Simulation summary

formula & case & method & remark & NQCC C_Q for ¹⁷O [MHz] & η (EFG) \\
\hline
a-InGaZnO$_4$ (cooling rate 3 K/ps) & O atom (bonded to 1 In, 1 Ga and 1 Zn; 2.79 Å from the defect) at interstitial H (charge -1; as H on metal; nearest metals In at 1.9 Å, Zn at 1.9 Å, Zn at 2.5 Å, In at 3.2 Å and In at 3.3 Å) & DFT-r2SCAN & such values missed their lab check; a learned potential made the glass; usually not the lowest form at this charge; includes a lasting rearrangement of the glass & -4.64 & 0.82 \\